Calculated properties

* (100)-oriented PdSSe surface [Pca2₁], 11.4 Å thick: DFT (PBEsol) mean distance to the nearest neighbour 2.271 Å, distance between the film's outermost nuclei 9.667 Å, shortest distance between two atoms 2.212 Å
* (001)-oriented GeO₄Sn surface [P2/c], 7.6 Å thick: DFT (PBE) mean distance to the nearest neighbour 1.901 Å, distance between the film's outermost nuclei 7.030 Å, shortest distance between two atoms 1.800 Å
* (112̄0)-oriented CGeSi₂ surface [R3m], 6.7 Å thick: DFT (PBEsol) mean distance to the nearest neighbour 2.005 Å, distance between the film's outermost nuclei 6.728 Å, shortest distance between two atoms 1.835 Å
* TaW₂ intermetallic [Fmmm], (100) surface plane, 4.8 Å thick: DFT (PBEsol) (remark: doubtful: the cells may differ in a second way, such as a distortion that only some of them made, so their differences needn't come from the stated change) mean distance to the nearest neighbour 2.545 Å, distance between the film's outermost nuclei 3.007 Å, shortest distance between two atoms 2.497 Å